Computed values

inward hopping of F atoms at the Ti5Si3(0001) surface with Si/Ti termination, adsorbed fluorine at 10.4 atoms per nm² (5 per cell), only the most loosely bound atom leaving the adlayer, from its most favorable surface site to its most favorable site at most 2.15 Å below the surface by BEEF-vdW on rescaled rev-vdW-DF2 geometries (remark: not checked against measurements; metastable, as a structure with one of the layer's atoms under the surface lies lower) => zero-point-exclusive overall barrier height 0.95 eV
[Sc(C2H5O7P2)(H2O)4] in water, pentagonal bipyramidal, singlet, ligand bound by 3 phosphoryl O, protonated at alcohol O and phosphoryl O; ligand, in any protonation state: 1-hydroxyethane-1,1-diphosphonate by B3LYP-D4/C-PCM with no outer waters => minimum Sc–O_phosphoryl distance 2.061 Å, longest Sc–phosphoryl O bond length 2.193 Å, shortest bond distance between scandium and an aqua ligand 2.196 Å, longest Sc–O(aqua) distance 2.268 Å
hydroxylated monoclinic HfO2(-111), with 2.3 terminal OH and 2.3 bridging OH per nm², reaction O-H* + HfCl4 → O-HfCl3* + HCl (first ligand exchange), 1.31 nm² cell by rev-vdW-DF2//r²SCAN+rVV10 (remark: not checked against measurements; other bonds change too) => reactant adsorption energy (negative if bound) -2.45 eV
In-Ga-O in the amorphous phase (In:Ga at. ratio 3:1), In atom (neighbours O at 2.07, 2.15, 2.19, 2.29 and 2.32 Å; H at 1.86 Å; nearest metal In at 3.13 Å; 1.86 Å from the defect) at an O vacancy with one H 3.2 Å away (charge -1; as H on metal; the missing O was bonded to 4 In; the metals nearest to the vacant site are In at 1.8 Å, In at 1.8 Å, In at 2.4 Å, In at 3.8 Å and In at 3.8 Å) by r²SCAN (remark: not checked against measurements; a learned potential made the glass; metals trap two of the electrons, and in HSE06 such forms are almost never as stable as charge +1; without the cell's charged background, about 0.2 eV higher per unit of positive charge; with the core hole its sign may differ) => In 1s XPS binding energy shift (initial-state approximation) referenced to the mean of all In sites in the defect-free film -0.19 eV, initial-state indium 1s core-electron binding energy minus that of the same atom without the defect -0.37 eV
amorphous mixed oxide of indium, gallium and zinc in the atomic proportions 4:2:3, O atom (neighbours Zn at 2.01 Å (which has 5 O), In at 2.15 Å (5 O), In at 2.22 Å (6 O), In at 2.24 Å (5 O)), quenched, defect-free, sample ID 5, 1 eV broadening applied, energy calibrant: measured ZnO peak by r²SCAN with a full core hole (remark: not checked against measurements; a learned potential made the glass) => X-ray absorption cross-section σ at O K-edge peak 1 of 3 1.19 Mb, X-ray absorption cross-section σ at the 2nd of 3 O K-edge peaks 0.59 Mb, absolute height of the 3rd of 3 oxygen K-edge absorption peaks 0.56 Mb
the gas-phase protolysis ScCp2Cl + HCOOH → Sc(HCOO)CpCl + CpH by ωB97M-V//ωB97X-D3(BJ) (remark: this method missed its lab check on activation energies) => singlet TS enthalpy relative to isolated reactants (T = 298 K) -14.1 kJ/mol
cubic ordered In0.25Al0.75As (P-43m), interstitial Si atom (Si_i), alloy with an ordered atomic arrangement by HSE06 (remark: the guest may have taken a host atom's site) => nearest-neighbor Si-As distance (charge state +4) 2.37 Å
diamond cubic Si (Fd-3m), interstitial Co, charge 0, spin 1/2, about D3d symmetry, nucleus: Si with 4 Si at 2.36 Å, 5.88 Å from the atom with the most spin, mean of 2 alike by r²SCAN on HSE06 geometries (remark: not HSE06's ground state; the isotropic part lacks core polarization) => Fermi-contact hyperfine coupling a for silicon-29 -1.33 MHz, ²⁹Si dipolar hyperfine coupling T (A∥ = a_iso + 2T) -0.26 MHz
a Ga dangling bond (backed by three N) with added NH2 near the interface of Al2O3 on Al0.25Ga0.75N(0001), 0.8 Å into the Al0.25Ga0.75N from interface 1, the Ga face, (0001), of Al0.25Ga0.75N against Al2O3 by TASK (remark: one site in one model; shallow levels aren't counted; a lower structure may be missing; the passivant also bonds to other atoms; its depth differs with its charge) => q(E_F = E_VBM), Al0.25Ga0.75N 1 e, stable charge state for the Fermi level at the Al0.25Ga0.75N conduction band minimum 0.00 e
V_N–2H complex near the Al2O3/GaN(0001) interface, d = 1.5 Å into GaN, interface 1: Ga-polar GaN(0001)/Al2O3 by HISS (remark: one site in one model; an unsure charge correction; not checked against measurements) => total binding energy with respect to 2 isolated H atoms (positive = stable), with the charge state held at -3 4.73 eV
short-circuited Ru(0001)/Pca2_1-ZrO2(111)/Ru(0001) heterostructure, 6 cation planes thick, hcp Ru strained to fit the film, abrupt single-domain model, polarization counted from cubic fluorite, with 1/2 O removed for each outermost cation at its top interface, polarized away from the top interface by RPBE on r²SCAN+rVV10 geometries (remark: the same calculation in HSE06 missed its lab check) => electron SBH at the interface on the tail side of the polarization vector 1.25 eV, E_C − E_F at the interface that the polarisation points towards 1.62 eV, φ_Bp at the interface where P points from the electrode into the film 2.64 eV, hole injection barrier at the electrode to which the polarization points 2.27 eV
Ga-Zn-O in the amorphous phase (Ga:Zn at. ratio 5:1), Ga atom (neighbours O at 1.86, 1.87, 1.92 and 1.93 Å; H at 1.74 Å; nearest metal Ga at 2.89 Å; 1.74 Å from the defect) at an O vacancy holding one H (charge 0; as H on metal; the missing O was bonded to 2 Ga and 2 Zn; nearest metals Zn at 1.8 Å, Ga at 1.9 Å, Ga at 2.0 Å, Zn at 2.2 Å and Ga at 3.3 Å) by HSE06 on r²SCAN geometries (remark: a learned potential made the glass; it may ionize in a larger cell; this form is never the stable one in HSE06) => s-orbital spin population in the atom's PAW sphere 0.011 electrons, α minus β p-electron population in the atom's PAW sphere 0.015 electrons, on-site d spin population (PAW sphere) 0.005 electrons
aqueous-phase scission of the gallium–nitrogen bond in GaCl2(H2O)-NHGa(OH)2(H2O) (a molecular model for GaN) by the OH⁻ ion, hydrolysis in 1 M etchant with 3 extra explicit solvent waters by r²SCAN-D4/SMD//B3LYP-D4 (remark: this method missed its lab check; the metal has fewer neighbors than in many solids, so may react far more easily than its film; the metal may hold too few waters; ωB97M-V's barriers on metals are below measured ones; forms with a further bridge, which can be much lower, were left out) => Gibbs free energy of activation ΔG‡ at 25 °C for the greatest climb from the reactants or any previously reached minimum 58.0 kJ/mol, log10(k_Eyring/s⁻¹) per bond at 25 °C with 1 mol/L etchant 2.6
β-Ga2O3 (C2/m), Ca on Ga's site next to a vacancy of Ga, on the Ga site with 4 O neighbours at a mean 1.84 Å and the Ga site with 6 O neighbours at a mean 2.00 Å, net spin 2 μB at charge 0 and 1 μB at charge -1 by HSE06 (remark: the same atoms are lower as another defect; the host also self-traps holes; from an extrapolated curve; such barriers missed their lab check, and real ones can be far lower) => hole capture barrier E_b (classical, CCD, initial charge state q = -1) 0.10 eV
AlN, Hg substituting for Al (Hg_Al), charge 0, spin 1/2, about C3v symmetry, nucleus: N with 4 Al at 1.91 to 1.92 Å, 5.25 Å from the atom with the most spin by r²SCAN on HSE06 geometries => C_Q(¹⁴N) 0.24 MHz, N↑ − N↓ in the atom's Voronoi cell 0.031 electrons
Cu (Fm-3m), Co-N pair (Co on Cu's site and interstitial N), 108-site supercell, 1.79 Å apart, sharing 4 host neighbours, N beside 5 Cu by PBEsol on rescaled r²SCAN geometries (remark: not checked against measurements; the functionals find different magnetic states) => E_bind (> 0 attractive, < 0 repulsive) 0.773 eV
Ga-Zn-O in the amorphous phase (Ga:Zn at. ratio 1:5), Zn atom (bonded to 3 O; to 4 O without the defect; 2.73 Å from the defect) at interstitial H (charge -1; as a hydroxyl; nearest metals Zn at 2.2 Å, Zn at 2.3 Å, Zn at 2.3 Å, Zn at 2.4 Å and Zn at 2.5 Å) by r²SCAN (remark: not checked against measurements; a learned potential made the glass; it may ionize in a larger cell; metals trap two of the electrons, and in HSE06 such forms are almost never as stable as charge +1; without the cell's charged background, about 0.2 eV higher per unit of positive charge; with the core hole its sign may differ) => Zn 1s XPS binding energy shift (initial-state approximation) referenced to the mean of all Zn sites in the defect-free film -0.09 eV, initial-state zinc 1s core-electron binding energy minus that of the same atom without the defect 0.05 eV
SiO2(101) (α-cristobalite, single SiOH: 4.9 nm⁻²), Si atom (in C4H12NO3Si; bonded to H, O and N, and to O of the surface) of the adsorbed product of the step O-SiH2(NHtBu)* + O3 → O-SiH(NHtBu)(OOOH)* (earlier: SiH2(NHtBu)2 binds at O-H and loses NHtBu as tBuNH2), coverage = 0.61/nm2 by HSE06 ΔSCF on r²SCAN+rVV10 geometries (remark: not checked against measurements; the product may have lower forms) => core-level Si 2p3/2 binding-energy shift (relative to Si bonded to 2 H and 2 N in gaseous SiH2(NHtBu)2) 1.62 eV
trisilylamine adsorbed on Ge(100)-(2×1), with one Cl on each dimer atom, not dissociated, surface concentration 0.78E14 cm-2 by r²SCAN+rVV10 (remark: at best metastable, as a reacted form is lower in r2SCAN+rVV10) => adsorbate charge state from Bader charge analysis (net charge, electron gain negative) 0.01 e, vacuum level shift upon adsorption -0.03 eV
amorphous mixed oxide of indium, gallium and zinc in the atomic proportions 1:1:4, O atom (bonded to 4 Zn; 3.40 Å from the defect) at interstitial H (charge -1; as a hydroxyl; nearest metals Zn at 2.3 Å, Zn at 2.7 Å, Zn at 2.7 Å, Ga at 2.8 Å and In at 2.8 Å) by LAK on r²SCAN geometries (remark: such values missed their lab check; a learned potential made the glass; metals trap two of the electrons, and in HSE06 such forms are almost never as stable as charge +1; includes a lasting rearrangement of the glass) => ¹⁷O NMR quadrupolar coupling parameter C_Q 1.88 MHz
trigonal CW2 (P-31m), Ge substituting for C (Ge_C), energetically preferred site among the inequivalent ones by optB86b-vdW on r²SCAN geometries (remark: not checked against measurements) => heat of solution of germanium (references: bulk Ge, diamond-phase carbon) 4.65 eV
gas-phase ion-pair formation e⁻ + Fe(iPr-amd)2 → Fe(iPr-amd)⁺ + iPr-amd⁻ + e⁻, iPr-amd: N,N'-diisopropylacetamidinato by r²SCAN-D4//ωB97X-D3(BJ) (remark: not checked against measurements) => thermodynamic energy threshold E_thr at 0 K 8.01 eV
amorphous In-Ga-Zn oxide (In:Ga:Zn = 3:1:1), In atom (bonded to 6 O; 3.69 Å from the defect) at interstitial H (charge -1; as a hydroxyl; nearest metals In at 2.4 Å, In at 2.7 Å, In at 2.7 Å, In at 3.0 Å and Ga at 3.2 Å) by LAK on r²SCAN geometries (remark: such values missed their lab check, which had only other elements; a learned potential made the glass; the structure isn't a minimum in HSE06; it may ionize in a larger cell; metals trap two of the electrons, and in HSE06 such forms are almost never as stable as charge +1) => ¹¹⁵In NQCC (C_Q) 279 MHz
rutile O2Sn, Cd substituting for Sn (Cd_Sn), ground-state configuration in each charge state by HSE06 (remark: the supercell may bias an open shell's anisotropy; not checked against measurements) => dE_f/dε for biaxial strain in the (001) plane, tension positive, q = 0 -40 meV/%, formation energy change per unit tensile strain under [100] uniaxial stress, defect charge 0 -8 meV/%
ordered Hf0.5Zr0.5O2 (Pc), F substituting for O adjacent to Al substituting for Zr (F_O–Al_Zr), ordered phase of the alloy, minimum-energy defect configuration at each q by DD-r²SCAN (remark: not checked against measurements) => Ω_rel at q = 0 -2.3 Å3, dE_f/dε for biaxial strain in the (001) plane, tension positive, q = 0 47 meV/%, formation energy change per unit tensile strain under [100] uniaxial stress, defect charge 0 -24 meV/%
clean Co(0001), ordered monolayer of the carboxylic acid C12H22O2 (R-COOH → RCOO* + ½ H2, R = undec-10-enyl), 5.44 molecules/nm², 2 per cell by BEEF-vdW on rev-vdW-DF2 geometries (remark: this kind of calculation missed its lab check; such changes were mostly too negative) => ΔΦ -1.02 eV
cubic Mo (Im-3m), interstitial-substitutional O-S pair (S on the Mo site), 108-site cell, d_pair = 4.09 Å, 1 host neighbor in common, CN(O–Mo) = 5 by RPBE on rescaled r²SCAN geometries (remark: not checked against measurements; the interaction reaches far, so further shells and periodic images may matter) => E_bind (> 0 attractive, < 0 repulsive) 0.561 eV
GaN, interstitial Be atom adjacent to In substituting for Ga (Be_i–In_Ga), charge +2, Cs symmetry, local vibrational mode: the highest of 5, mainly a stretch of N-Be by RPBE at r²SCAN's lattice => ω_harm 896 cm^-1
chlorinated α-Al2O3(0001), with 5.1 terminal Cl and 5.1 bridging OH per nm², recoil ejection of Cl from the surface, kick along the outward normal to the Cl atom, which has 1 Cl-Al bond to the surface and is outermost, 1.37 nm² cell at 0 K by r²SCAN+rVV10 on r²SCAN geometries (remark: not checked against measurements) => E_removal (neutral Cl to infinite separation, unrelaxed) 5.50 eV
decomposition of HF* to F* and H* on the (110) surface of Al3Ta, Al-terminated and precovered with 17.2 F per nm², lateral cell area: 1.4 nm² by rev-vdW-DF2 (remark: this method missed its lab check on clean surfaces' barriers; the surface itself rearranges; the layer rearranges into a lower form than its reference; the layer has a lower arrangement that the search missed; counts from the reactant's rearranged layer; the top may be too high, as its layer is in a higher form than the reactant's; may include a further rebuilding of the surface; the layer is metastable) => E_a from the adsorbed reactant 1.35 eV, activation energy of the reverse reaction from the separately adsorbed products 2.35 eV
amorphous silicon oxycarbide with 9% C and no H (modelled as Si42C10O64), reaction Si-O + HBr → Si-Br + H-O of one molecule with one Si-O bond, at one 1.68 Å bond picked for a low transition state, with the attacked Si bonded to 3 O and 1 C, and the leaving O to 2 Si at an angle of 125° to the bond by PBE0-D3(BJ) on r²SCAN+rVV10 geometries (remark: barely checked against measurements; the glass is a bond-switching model; probably about 0.2 eV too low, to judge by coupled cluster on molecules) => TS energy (relative to the isolated molecule and bare glass) 0.10 eV, barrier height from the molecule's lowest-energy configuration adjacent to the bond 0.65 eV
In-Ga-O in the amorphous phase (In:Ga at. ratio 2:1), O atom (bonded to 3 In and 1 Ga; 3.53 Å from the defect) at interstitial H (charge -1; as a hydroxyl; nearest metals Ga at 2.5 Å, In at 2.6 Å, In at 2.7 Å, Ga at 2.8 Å and In at 3.5 Å) by r²SCAN (remark: not checked against measurements; a learned potential made the glass; it may ionize in a larger cell; metals trap two of the electrons, and in HSE06 such forms are almost never as stable as charge +1; without the cell's charged background, about 0.2 eV higher per unit of positive charge; with the core hole its sign may differ) => O 1s XPS binding energy shift (initial-state approximation) referenced to the mean of all O sites in the defect-free film 0.34 eV, initial-state oxygen 1s core-electron binding energy minus that of the same atom without the defect 0.14 eV